Ba₂AuSi₃ (Fddd) was studied in DFT-r2SCAN, where its Drude plasma frequency equals 0.73 eV, its Fermi velocity vF (rms) equals 1.94 ×10⁵ m/s, its ρλ equals 199 ×10⁻¹⁶ Ω m², its minimum plasma frequency equals 0.63 eV, its highest plasma frequency ωp in any direction equals 0.79 eV and its ρλ product along the best axis equals 169 ×10⁻¹⁶ Ω m².

Within DFT-r2SCAN, FeAgZn (P4/nmm) is found to have a Drude plasma frequency of 5.42 eV, a Fermi velocity vF (rms) of 6.07 ×10⁵ m/s, a ρλ of 12.2 ×10⁻¹⁶ Ω m², a minimum plasma frequency of 2.77 eV, a highest plasma frequency ωp in any direction of 6.34 eV and a ρλ product along the best axis of 9.13 ×10⁻¹⁶ Ω m².